Calculated properties

rev-vdW-DF2 gives a sliding vdW homobilayer of GaS (0° twist, initial stacking AbbA BccB, final stacking AbbA CaaC) (stacking notation starts at the bottom, capitals mark anions) (remark: not checked against measurements; sensitive to the choice of valence shells) an energy of a shear domain wall (Frenkel-Kontorova model) of 0.686 eV/nm, an energy of a tensile domain wall (Frenkel-Kontorova model) of 1.104 eV/nm and a width of a tensile domain wall (Frenkel-Kontorova model) of 6.95 nm.
r²SCAN+rVV10 predicts that a surface O atom (bonded to H, and to P of the adsorbate; donating an H bond to O; 2.2 Å above the adsorbate-free surface's top heavy atom) beside reacted PF5 (split into F4HOP (with OH from the slab, with no bond to the surface) and F (on Al)) on hydroxylated α-Al2O3(0001), with 15.3 bridging OH per nm² (coverage 0.73 per nm²) (remark: other products may be lower) has a bond length O-H of 1.03 Å, a bond length O-P (to the adsorbate) of 1.54 Å and a hydrogen-bond length from H to its acceptor (donated to O) of 1.54 Å.
rev-vdW-DF2//r²SCAN+rVV10 gives the reaction MoO2Cl2 → MoO2Cl* + Cl* at a full inhibitor layer of 3-hexyne (bound by hexyne → C6H9* + ½ H2; 3.4 per nm²), less one molecule per cell, on bare W(110) slab (1.48 nm² supercell) (remark: not checked against measurements; an unconfirmed saddle) a transition-state energy (relative to the separated reactants) of -3.94 eV and an activation barrier (from the adsorbed state) of 0.33 eV.
HSE06 on r²SCAN+rVV10 geometries gives an AbA BaB AbA stacked MoSe₂/MoSe₂/WSe₂ heterostructure with WSe₂ on top (anion positions in capital letters, lowest plane first, strained to remove the lattice mismatch) (remark: not checked against measurements) a valence band maximum relative to the vacuum above (at Γ) of -5.419 eV, a share of the valence band maximum on layer 1 from the bottom of 12 %, a share of the valence band maximum on layer 2 from the bottom of 52 %, a share of the valence band maximum on layer 3 from the bottom of 36 %, a conduction band minimum relative to the vacuum above (at 0.56 of the way from Γ to K) of -3.809 eV and a share of the conduction band minimum on layer 1 from the bottom of 38 %.
transition-state theory on rev-vdW-DF2//r²SCAN+rVV10 predicts that the reaction C4H7O2* → C4H7O* + O* at a full inhibitor layer of butanoic acid (bound by nPrCOOH → C4H7O2* + ½ H2; 6.3 per nm²) on bare Ru(0001) slab (1.57 nm² supercell) (remark: r2SCAN+rVV10 missed its lab check on layers' densities and losses) has a Arrhenius activation energy of the forward reaction (250 °C) of 1.29 eV, a log10 of the rate constant of the forward reaction in s⁻¹ (250 °C) of 0.9 and a log10 of the forward rate per site in s⁻¹, ignoring the reverse reaction (250 °C) of 0.9.
r²SCAN-D4//ωB97X-D3(BJ) predicts that the product complex of the vapor-phase ligand redistribution SnCl₂ + Zn(C₂H₅)₂ → Sn(C₂H₅)Cl + Zn(C₂H₅)Cl (spin multiplicity 1) (remark: not checked against measurements) has an enthalpy at 298 K relative to the separated reactants of -113.9 kJ/mol.
rev-vdW-DF2 predicts that the reaction Al(dmap)(CH3)2* → Al(dmap)(CH3)* + CH3* on Al/Ni-terminated NiAl(110) (dmap: 1-dimethylamino-2-propoxide) has a Al-C distance in the transition state (breaking bond) of 2.13 Å, a magnitude of the transition state's imaginary frequency (rigid slab) of 34 cm-1, a net Bader charge on the adsorbate in the transition state of -0.29 e and a zero-point correction to the forward barrier of 0.03 eV.
r²SCAN molecular dynamics predicts that a recoiling C atom in SiC (F-43m) (bonded to 4 Si, 184-atom cell at 0 K, kicked about 3° off [-1-1-1], 3° from pointing at a bonded neighbour, on a line that passes 0.1 Å from the Si atom 1.9 Å ahead, one trajectory after a recoil of 46.9 eV) has a time of the highest potential energy of 53.0 fs, a distance of the struck atom from its site (at the highest potential energy) of 1.85 Å, a closest C-C approach in the cell of 1.41 Å, a closest C-Si approach in the cell of 1.01 Å and a closest Si-Si approach in the cell of 1.90 Å.
RPBE ΔSCF on r²SCAN+rVV10 geometries predicts that an N atom (bonded to N, and to 3 Mo of the surface; one of 2 alike) of intact adsorbed N2 on Mo(110) (clean surface) (at a coverage of 0.89/nm²) (remark: not checked against measurements) has a core-level N 1s binding-energy shift (relative to N bonded to N in gaseous N2, after adding the adsorbate-free surface's work function) of -6.82 eV.
rev-vdW-DF2 on r²SCAN+rVV10 geometries predicts that the reaction Si-C + HF → Si-F + H-C of one molecule with one Si-C bond in H-free amorphous silicon oxycarbide with 9 at.% C (Si₄₂C₁₀O₆₄ model) (averaged over 3 representative bonds) (remark: the same calculation in r2SCAN+rVV10 missed its lab check on reaction energies; the glass is a bond-switching model) has a reaction energy (from the free gas and the empty glass, negative if favourable) of 0.05 eV.
HSE06 on r²SCAN geometries predicts that an O atom (bonded to 2 In and 1 Ga; 3.00 Å from the defect) at interstitial H (charge +1; as a hydroxyl; nearest metals Ga at 2.4 Å, Zn at 2.8 Å, In at 2.8 Å, In at 3.4 Å and In at 3.5 Å) in amorphous In-Ga-Zn-O (In:Ga:Zn = 2:3:1) (remark: such values missed their lab check; a learned potential made the glass) has a quadrupole coupling C_Q of ¹⁷O of -4.13 MHz.
ωB97X-D3(BJ) predicts that gaseous TaF5(SMe2) (name: (dimethyl sulfide)pentafluorotantalum) has a Hirshfeld charge on the Ta atom of 0.84 e, a least positive Hirshfeld charge on one F atom of -0.24 e, a most positive Hirshfeld charge on one F atom of -0.20 e and a Hirshfeld charge on the dimethyl sulfide ligand of 0.31 e.
r2SCAN meta-GGA predicts that an O atom (bonded to 3 In; 3.56 Å from the defect) at an O vacancy holding one H (charge -1; as H on metal; the missing O was bonded to 3 In and 1 Zn; nearest metals In at 1.7 Å, In at 2.0 Å, In at 2.3 Å, In at 3.5 Å and In at 3.9 Å) in amorphous In-Ga-Zn-O (In:Ga:Zn = 10:1:1) (remark: such values missed their lab check; a learned potential made the glass; it may ionize in a larger cell; metals trap two of the electrons, and in HSE06 such forms are almost never as stable as charge +1) has a quadrupole coupling C_Q of ¹⁷O of -5.07 MHz and a field-gradient asymmetry η of 0.78.
r²SCAN+rVV10 gives a 4-atom Mn cluster on monolayer MoS2 (lowest heaped or upright form) (remark: its magnetic state differs between methods) a shortest Mn-Mn distance within the cluster of 2.61 Å, a shortest distance to a surface S atom of 2.27 Å, a net Bader charge on the cluster of 1.89 e, a net Hirshfeld spin moment on the cluster of 0.9 μB and an adhesion energy against the free cluster frozen in this shape (positive if bound) of 2.90 eV.
r²SCAN+rVV10 gives the ligand transfer F* + CCl4 → Cl* + CFCl3, which hands Cl to a top Ga atom (originally bonded to 3 F and 2 O) on fluorinated β-Ga2O3(010), with 11.6 F per nm² (1.37 nm² cell) (remark: not checked against measurements; the ligand ends on another atom; the surface is metastable, as it has a lower form) a reaction energy (from the separated reactants to the separated products) of -0.59 eV.
r²SCAN+rVV10 with PBEsol's Born charges and ε∞ gives perovskite SrTiO3 with 3 Ba for Sr in 4 formula units (lowest arrangement found, (001) film at -3% biaxial strain, space group P4mm, pseudocubic axes a ≤ b, single domain at 0 K and fixed strain) (remark: this method missed its lab check; for one orientation of the dopants; the cell is polar, so this may be a frozen ferroelectric's response; r2SCAN+rVV10 missed a lab check of how strain shifts anatase's soft mode; omits the quantum motion that keeps real SrTiO3 non-polar) a polarization induced by 1 MV/cm (normal to the film, in the softer sense) of 1.82 μC/cm² and an energy density stored at 1 MV/cm (normal to the film, in the softer sense) of 0.92 J/cm³.
ωB97X-D3(BJ) gives gaseous HfCl3(StBu)⁻ (doublet, anion of: (tert-butanethiolato)trichlorohafnium) a largest Cl-Hf-S angle of 123 degrees.
HSE06 ΔSCF on r²SCAN geometries predicts that an O atom (neighbours Zn at 1.90 Å (which has 3 O), Zn at 1.92 Å (4 O), Zn at 2.01 Å (4 O), Zn at 2.04 Å (4 O); 2.4 Å from the defect) at an O vacancy (charge +2; the missing O was bonded to 4 Zn; nearest metals Zn at 1.9 Å, Zn at 2.3 Å, Zn at 2.3 Å, Zn at 2.6 Å and Zn at 3.1 Å) in amorphous oxide of In and Zn in the atomic ratio 1:5 (remark: not checked against measurements; a learned potential made the glass; without the cell's charged background, about 0.2 eV higher per unit of positive charge) has a core-level O 1s binding-energy shift (relative to its element's mean in the defect-free film) of -0.05 eV.
r2SCAN meta-GGA gives a Si dangling bond (backed by two Si and one Ge) near the interface of nitrided SiO2 on Si0.75Ge0.25(110) strained to Si (1.0 Å into the Si0.75Ge0.25 from interface 2) (remark: one site in one model; one charge is only metastable; the same calculation in HSE06 failed its lab check on Si and SiC) a transition level above valence band of Si0.75Ge0.25 (+1/0) of -0.29 eV.
scalar-relativistic PBE0 predicts that the isolated neutral F–Sc diatomic system (lowest state found, E(AB) − E(A) − E(B)) (remark: not checked against measurements) has an interaction energy (1.5 Å apart) of -4.306 eV.
HISS predicts that near-interface O vacancy in Al₂O₃/Al₀.₂₅Ga₀.₇₅N(0001) (N-face (0001̄) Al₀.₂₅Ga₀.₇₅N/a-Al₂O₃ interface 2, site 3.9 Å into the Al₂O₃, bonded to 4 Al, EF = E_VBM of Al₀.₂₅Ga₀.₇₅N, μ from O₂ molecules) (remark: one site in one model; a lower structure may be missing; not checked against measurements) has a formation energy (charge +2) of -1.88 eV.
RPBE ΔSCF on r²SCAN+rVV10 geometries gives an O atom (in OH; bonded to H, and to Si of the surface) of reacted acetic acid (split into C2H3O (on Ni and Si) and OH (on Si)) on clean NiSi(010) surface (indexed in Pnma with b as the shortest axis) (at a coverage of 0.89/nm²) (remark: its lab check passed, but had no case like this; the thin slab distorts; the surface is metastable, as it has a lower form; other products may be lower) a core-level O 1s binding energy (from the Fermi level, calibrated to one measured line) of 531.33 eV.
DD-r²SCAN predicts that Ni(Al) in wurtzite aluminium nitride (N↑ − N↓ equivalent to 3 μB at q = 0 and 2 μB at q = -1) has a transition level above valence band (0/-1) of 2.51 eV and a transition level below conduction band (0/-1) of 4.13 eV.
r²SCAN ΔSCF on r²SCAN+rVV10 geometries predicts that a Cl atom (in Cl3H3MoN2; bonded to Mo; one of 3 alike) of the adsorbed product of the step N-MoCl4* + N2H4 → N-MoCl3(NHNH2)* + HCl (earlier: MoCl5 binds at N-H and loses Cl as HCl) on NH₂- and NH-covered beta-phase Si₃N₄(0001) (6.0 and 6.0 per nm², respectively) (at a coverage of 0.67/nm²) (remark: its lab check passed, but had no case like this; the product may have lower forms) has a core-level Cl 2p3/2 binding energy (from the vacuum level of the adsorbate-free surface, calibrated to one measured line) of 201.91 eV.
r²SCAN + transition-state theory with r²SCAN vibrations predicts that Zr4Al3 (P6/mmm) (0.2 at.% excess Zr) (remark: this method missed its lab check on diffusion in compounds; leaves out a mechanism that could be faster; a lower path may exist) has a Arrhenius activation energy at 300 °C of the net-transport (not tracer) diffusivity of Al (in the basal plane) of 2.39 eV, a log10 of the net-transport (not tracer) diffusivity of Al in cm²/s at 100 °C (in the basal plane) of -35.7, a log10 of the net-transport (not tracer) diffusivity of Al in cm²/s at 300 °C (in the basal plane) of -24.5, a log10 of the net-transport (not tracer) diffusivity of Al in cm²/s at 400 °C (in the basal plane) of -21.4, a prefactor of the net-transport (not tracer) diffusivity of Al (in the basal plane) of 0.0003 cm²/s and an activation volume of the net-transport (not tracer) diffusivity of Al (in the basal plane) of 0.64 atomic volumes.
r2SCAN meta-GGA gives ruthenium monoaluminide (Pm3̄m, no. 221) (shear plane (112), shear direction [111̄], remaining stresses zero) (remark: run without spin, though a magnetic state lies lower at the highest stress) a true shear stress (at 1.4% shear strain) of 1.45 GPa, a true shear stress (at 3.5% shear strain) of 3.65 GPa, a true shear stress (at 7% shear strain) of 7.45 GPa, a true shear stress (at 10.5% shear strain) of 11.3 GPa, a true shear stress (at 14% shear strain) of 14.9 GPa and a true shear stress (at 17.5% shear strain) of 18.0 GPa.
r²SCAN+rVV10 predicts that polar orthorhombic Hf₀.₅Zr₀.₅O₂ (space group 29) with cation-site Sc at 6.25% and compensating O vacancies on 1.56% of the O sublattice (ε_biax = 0%, (001) film, one Hf₁₅Zr₁₅Sc₂O₆₃ SQS, monodomain, axes: 1 long, 3 along P (P = 0 in fluorite)) (remark: not checked against measurements) has an elastic constant C11 of 380 GPa, an elastic constant C22 of 394 GPa, an elastic constant C33 of 392 GPa, an elastic constant C23 of 131 GPa, an elastic constant C13 of 116 GPa and an elastic constant C12 of 151 GPa.
ωB97M-V/SMD//B3LYP-D4 predicts that In–O bond cleavage in In(OH)F(H₂O)-OIn(OH)₂(H₂O) (a cluster model of In₂O₃) by HF₂⁻ in aqueous solution (3 additional explicit water molecules, 1 M etchant, pathway in which the metal first binds the incoming group) (remark: this method missed its lab check; includes the metal's uptake of water; the metal may hold too few waters; forms with a further bridge, which can be much lower, were left out) has a Gibbs energy of the reactant complex relative to the separated reactants (25 °C) of -71.6 kJ/mol, a Gibbs energy of the first transition state relative to the separated reactants (In-F forms and In-O breaks, 25 °C) of -36.0 kJ/mol, a Gibbs energy of the intermediate relative to the separated reactants (with the bond whole and a new group other than water on the metal, 25 °C) of -88.8 kJ/mol and a Gibbs energy of the product complex relative to the separated reactants (25 °C) of -45.1 kJ/mol.
r²SCAN+rVV10 gives HfO₂ in the orthorhombic Pbcn structure with 3.12% Lu and 3.12% Nb substitution on the cation sublattice (σ = 0, single SQS configuration, Hf₃₀LuNbO₆₄) (remark: not checked against measurements) a shortest edge of the pseudocubic cell of 4.904 Å, a middle edge of the pseudocubic cell of 5.205 Å and a longest edge of the pseudocubic cell of 5.716 Å.
BEEF-vdW on rev-vdW-DF2 geometries predicts that an ordered monolayer of the amine C12H27N (R-NH2 → RNH2*, R = dodecyl) on bare Cu2O(111) (remark: not checked against measurements; a non-stoichiometric surface may be more stable; a small difference, which magnifies errors; at one density or more, not every molecule is bonded to the surface; at one density or more, includes a rearrangement of the surface) has a reaction energy per added molecule (on going from 3.23 to 4.84 per nm², negative if favourable) of -0.9 eV.
r2SCAN meta-GGA predicts that LuPt2Si2 (I4/mmm) (r2SCAN structure) has a ballistic conductance per area (across the (001) plane) of 0.724 ×10¹⁵ S/m², a ballistic conductance per area (across the (100) plane) of 0.619 ×10¹⁵ S/m², a ballistic conductance per area (across the (110) plane) of 0.606 ×10¹⁵ S/m², a ballistic conductance per area (across the (101) plane) of 0.651 ×10¹⁵ S/m² and a ballistic conductance per area (across the (111) plane) of 0.625 ×10¹⁵ S/m².
rev-vdW-DF2 predicts that the In₂S₃/In₂S₃ bilayer with α-In₂Se₃-type layers, sixfold sides facing each other and stacking sequence AbBcA BaCcB (anions in capital letters, lowest plane first, electric field D/ε0 applied along the stacking axis, positive bottom to top, atoms not allowed to move) (remark: not checked against measurements) has an out-of-plane electronic polarizability per area over ε0 (slope of the potential step against the field) of 15.95 Å.